| crystal | space group | system | theory | remark | A$_{iso}$(⁶⁹Ga) [MHz] | ⁶⁹Ga anisotropic hyperfine parameter b (A∥ = a + 2b) [MHz] |
|---|---|---|---|---|---|---|
| wurtzite GaN | P63mc | interstitial Co, charge +2, spin 3/2, about C3v symmetry, nucleus: Ga with 4 N at 1.93 to 2.00 Å, 4.03 Å from the atom with the most spin, mean of 3 alike | HSE06 | the isotropic part lacks core polarization | 23.2 | 2.43 |
| monoclinic gallium oxide | - | $\mathrm{C_{i}}$, charge +3, spin 1/2, about Cs symmetry, nucleus: Ga with 6 O at 1.87 to 2.16 Å, 2.56 Å from the atom with the most spin | HSE06 | this charge is never the stable one; the isotropic part lacks core polarization | 122 | 2.64 |